DFT results

Calculations on an In atom (bonded to 5 O; 2.41 Å from the defect) at an O vacancy holding two H (charge +2; as one H on metal and a hydroxyl; the missing O was bonded to 2 Ga and 1 Zn; nearest metals Ga at 2.0 Å, Zn at 2.1 Å, Ga at 2.5 Å, Ga at 3.1 Å and In at 3.4 Å) in amorphous InGaZnO4 with r²SCAN (remark: such values missed their lab check, which had only other elements; a learned potential made the glass) yield a quadrupole coupling C_Q of ¹¹⁵In of 192 MHz and a field-gradient asymmetry η of 0.82. With scalar-relativistic MP2, we obtain for the Mo–Pd pair (neutral atoms, isolated) (zero of energy at infinitely separated atoms, lowest electronic state obtained) (remark: not checked against measurements; less sure, as one determinant describes the pair poorly) an interaction energy (1.8 Å apart) of 2.611 eV, an interaction energy (2 Å apart) of -0.256 eV and an interaction energy (2.2 Å apart) of -0.585 eV. Calculations on the splitting of a free Cl2O molecule into neutral ClO and Cl fragments with CCSD(T)//ωB97X-D3(BJ) (remark: not checked against measurements) yield a bond dissociation energy at 0 K of 1.43 eV. With r²SCAN, we obtain for an O atom (bonded to 2 In and 2 Zn; 3.85 Å from the defect) at an O vacancy holding one H (charge -1; as H on metal; the missing O was bonded to 1 In and 2 Zn; nearest metals Zn at 1.8 Å, Zn at 2.0 Å, In at 2.2 Å, In at 3.2 Å and Zn at 3.3 Å) in amorphous In-Zn oxide (In:Zn = 1:2) (remark: not checked against measurements; a learned potential made the glass; it may ionize in a larger cell; metals trap two of the electrons, and in HSE06 such forms are almost never as stable as charge +1; without the cell's charged background, about 0.2 eV higher per unit of positive charge; with the core hole its sign may differ) an initial-state O 1s binding-energy shift (relative to its element's mean in the defect-free film) of 0.47 eV and an initial-state O 1s binding-energy shift (relative to the same atom without the defect) of 0.11 eV. With r²SCAN, we obtain for Li_i in amorphous AlN (q = +1, mean over supercells) (remark: a learned potential made the glass) a Bader charge of Li (at the start of migration) of 0.87 e, a net spin moment (at the start of migration) of 0 μB, a distance from Li to its nearest atom (at the start of migration) of 1.90 Å and a strain energy of the glass (at the start of migration) of 0.66 eV. Calculations on an O atom (in C8H10O2Ru; bonded to C, and to Ru of the surface; one of 2 alike) of reacted tricarbonyl(2,3-dimethylbutadiene)ruthenium (split into C8H10O2Ru (on Al and Ru) and CO (on Ru)) on bare RuAl(110) (coverage 1.00 per nm²) with r2SCAN on r2SCAN+rVV10 geometries (remark: other products may be lower) yield a Bader charge of O (ground state) of -1.13 e, a Bader charge of O (with the core hole, counting its charge) of -0.76 e and an adsorbate's gain of Bader electrons with the core hole (which overstates the charge transfer) of 0.87. With HSE06-D3(BJ)//r2SCAN+rVV10, we obtain for the reaction Ni(CO)2* + 2 Cl* → Ni vacancy + NiCl2(CO)2(g) at a top Ni atom (originally bonded to 5 Cl) on NiCl2(10-14) (1.44 nm² cell) (remark: not checked against measurements) a desorption energy of the etch product of 2.08 eV. Calculations on a surface Ru atom (bonded to 9 Ru, and to Si of the adsorbate; level with the adsorbate-free surface's top heavy atom; one of 2 alike) beside intact adsorbed SiH2 on clean Ru(0001) (adsorbed at an areal density of 0.99/nm²) with PBEsol ΔSCF on r2SCAN+rVV10 geometries (remark: its lab check passed, but had no case like this; partly dissociated, with a bond stretched by over 18%; at best metastable, as a reacted form is lower) yield a core-level Ru 3d5/2 binding energy (from the Fermi level, calibrated to one measured line) of 279.60 eV and a core-level Ru 3d5/2 binding-energy shift (relative to the substrate's own line) of -0.39 eV. Calculations on the (201) facet of orthorhombic ScSi [Cmcm] (axes: 4.0 × 9.9 × 3.7 Å) with optB88-vdW//rev-vdW-DF2 (remark: not checked against measurements) yield a work function of 3.86 eV. With LAK + Landauer transport, we obtain for the Si-on-Mo substitutional defect at a C11b MoSi2 (112)/[1-10] symmetric tilt boundary (4.89 solutes per nm² of boundary) (remark: the same calculation in r2SCAN missed its lab check on pure metals' clean boundaries; may not be converged; sensitive to the cell, as the crystal has few channels) a specific resistance added to the clean boundary's of -7.9 fΩ m², a specific resistance of 8.43 fΩ m², a mean electron reflection probability of 49.5 % and a Landauer conductance per area of 0.05873 ×10¹⁵ S/m². Calculations on an O atom (neighbours Ga at 1.83 Å (which has 4 O), Zn at 2.02 Å (4 O), In at 2.22 Å (5 O), In at 2.41 Å (6 O); 3.08 Å from the defect) at an O vacancy (charge +2; the missing O was bonded to 2 In, 1 Ga and 1 Zn; nearest metals Zn at 2.1 Å, In at 2.5 Å, In at 2.5 Å, Ga at 2.7 Å and In at 3.5 Å) in amorphous In-Ga-Zn oxide (In:Ga:Zn = 3:1:1) (1 eV broadening, energy scale calibrated to ZnO's measured peak) with r2SCAN with a full core hole (remark: not checked against measurements; a learned potential made the glass; includes a lasting rearrangement of the glass) yield a peak cross-section of the O K-edge absorption (1st of 2 peaks) of 1.08 Mb and a peak cross-section of the O K-edge absorption (2nd of 2 peaks) of 0.48 Mb. Calculations on the Zr⁻ + OH channel in DEA to Zr(OH) in the gas phase with B2GP-PLYP-D3(BJ)//ωB97X-D3(BJ) (remark: not checked against measurements; spin-contaminated; an atom's spin-orbit lowering may be too small) yield a thermochemical threshold energy at 0 K of 4.97 eV. With HISS, we obtain for Cd_Si in zinc-blende SiGe (atomically ordered alloy, net magnetization 2 μB/cell (q = 0), 1 μB/cell (q = -1)) (remark: the spin is unsure; from an extrapolated curve; such barriers missed their lab check, and real ones can be far lower) a classical capture barrier from the configuration-coordinate curves (electron capture at charge 0) of 0.81 eV. With r2SCAN+rVV10, we obtain for Ge(OEt)4 adsorbed on bare Cu(111) (molecular adsorption, coverage 0.67 nm⁻²) (remark: at best metastable, as a reacted form is lower in r2SCAN+rVV10) a deformation energy of the surface of 0.07 eV, a deformation energy of the adsorbate of 0.22 eV, an interaction energy of the deformed adsorbate and surface of -1.74 eV and a nonlocal dispersion term of the adsorption energy of -0.91 eV. Calculations on Mg-substituted rutile TiO2 (8-f.u. supercell, 1 Mg_Ti, 1 oxygen vacancy) (most stable configuration found, (001)-oriented film, +2% in-plane biaxial strain, Cm symmetry, axes of the ideal rutile cell, a ≤ b) with PBEsol on r2SCAN+rVV10 geometries (remark: not checked against measurements) yield a mean Born effective charge of Mg along a of 2.34 e, a mean Born effective charge of Mg along b of 2.34 e, a mean Born effective charge of Mg along c of 2.40 e, a mean Born effective charge of Ti along a of 5.27 e, a mean Born effective charge of Ti along b of 5.27 e and a mean Born effective charge of Ti along c of 6.38 e. With harmonic transition-state theory on rev-vdW-DF2, we obtain for the reaction CH2CC(O)CHCCC* + O* → CHCC(O)CHCCC* + OH* on Ir(211) (remark: this method missed its lab check on barriers; a much lower path may exist) a log10 of the forward rate constant in s⁻¹ (200 °C, per site at unit coverages) of -9.1, a log10 of the forward rate constant in s⁻¹ (300 °C, per site at unit coverages) of -5.3, a log10 of the forward rate constant in s⁻¹ (400 °C, per site at unit coverages) of -2.7 and a log10 of the backward rate constant in s⁻¹ (300 °C, per site at unit coverages) of -4.8. Calculations on hexagonal HfRhSn [P-62c] (at the r2SCAN equilibrium geometry) with r2SCAN + Boltzmann transport with a constant mean free path (remark: this method missed its lab check; so anisotropic that a polycrystal's value can lie far from the mean) yield an apparent carrier density from the size of the mean Hall coefficient at 295 K of 0.466 ×10²² cm⁻³ and a Hall mobility at 295 K per nm of mean free path of 3.68 cm²/(V s). Calculations on initially bare Al(110), after adsorbing 8.9 I per nm² (0.90 nm² cell) with r2SCAN+rVV10 (remark: a rebuilt layer, which a real surface needn't reach; from a provisional projection) yield a mean I-Al ICOHP (added I bonded to 1 Al) of -5.69 eV and a mean I-Al bond order ICOBI (added I bonded to 1 Al) of 0.95. Calculations on the reaction [C4H7O]* + MoO2Cl2 → Cl* + [C4H7O]MoO2Cl* at a full inhibitor layer of butanal (bound by butanal → C4H7O* + ½ H2; 5.6 per nm²) on bare (100) face of TiN (1.78 nm² surface unit cell, gas-phase pressure of 10 Pa) with transition-state theory on rev-vdW-DF2//r2SCAN+rVV10 (remark: not checked against measurements; from a constrained structure, not a true saddle; its electronic state is in doubt; the top may be a constrained point on the way into the layer; with estimated vibrations) yield a Arrhenius activation energy of the reaction from the adsorbed state (400 °C) of 1.22 eV, a log10 of the rate constant of the reaction from the adsorbed state in s⁻¹ (400 °C) of 2.8 and a log10 of the forward rate per site in s⁻¹, ignoring the reverse reaction (400 °C) of -6.7. Calculations on WF6 adsorbed on hydroxylated hexagonal La2O3(0001), with 10.0 OH per nm² (coverage 0.83 per nm², intact) with RPBE-D3//r2SCAN+rVV10 (remark: not checked against measurements; partly dissociated, with a bond stretched by over 18%; one of several forms of this termination; the surface is metastable, as it has a lower form; a bond of the surface opens) yield an adsorption energy (negative if bound) of -2.76 eV. Calculations on the reaction O-Sn(NMe2)3* + OH → O-Sn(NMe2)2(NMeCH2)* + H2O (hydrogen abstraction by a radical; following O-H* + Sn(NMe2)4 → O-Sn(NMe2)3* + HNMe2; the grafted Sn is bonded to one O of the surface) on α-cristobalite SiO2(101) with 4.9 single silanols per nm² (1.63 nm² cell) with r2SCAN+rVV10 (remark: the surface has already gained unpaired spins) yield a zero-point correction to the activation barrier (from the adsorbed state) of -0.12 eV and a zero-point correction to the adsorption energy before reaction of 0.11 eV. With r2SCAN+rVV10, we obtain for RuCp2 adsorbed on bare Mo(110) (coverage 0.89 per nm², intact) (remark: partly dissociated, with a bond stretched by over 18%) a shortest bond from adsorbate Ru to surface Mo of 2.43 Å, a shortest bond from adsorbate C to surface Mo of 2.30 Å, a shortest bond from adsorbate H to surface Mo of 2.12 Å, a largest change in Ru-C bond length on adsorption of 1.470 Å, a largest change in C-C bond length on adsorption of 0.076 Å and a largest change in C-H bond length on adsorption of 0.046 Å. With CCSD(T)//ωB97X-D3(BJ), we obtain for gaseous IrBr (name: iridium monobromide) (remark: not checked against measurements; includes a large, rough spin-orbit shift; a ground state's spin is unsure) an adiabatic electron affinity of 2.05 eV and an anion vertical detachment energy of 2.20 eV. With r2SCAN+rVV10, we obtain for a surface O atom (bonded to 3 Zn, and to Zn of the adsorbate; 0.1 Å below the adsorbate-free surface's top heavy atom) beside the adsorbed product of the step O-ZnEt* + O3 → O-Zn(OOOEt)* (earlier: ZnEt2 binds at O-H and loses Et as C2H6) on hydroxylated wurtzite ZnO(0001) surface with 5.6 OH per nm² in bridge sites (adsorbed at an areal density of 0.92/nm²) (remark: the slab has an unscreened polarization field; the product may have lower forms) a shortest bond length O-Zn of 2.03 Å, a longest bond length O-Zn of 2.17 Å and a bond length O-Zn (to the adsorbate) of 1.83 Å.